AmCrO6 (C2) | r2SCAN+rVV10 | bulk over shear modulus: 1.53 | longitudinal sound speed: 3.32 km/s | transverse sound speed: 1.96 km/s | mean sound speed: 2.17 km/s | Debye temperature: 271 K | minimum lattice thermal conductivity: 0.71 W/(m K)